DFT results

Within r2SCAN+rVV10, tetragonal Rb2SiBrCl5 (#107) is found to have an electron effective mass of 0.54 electron masses. bulk Janus 2H-MoSeS was studied in r2SCAN+rVV10, where its electron effective mass equals 0.64 electron masses.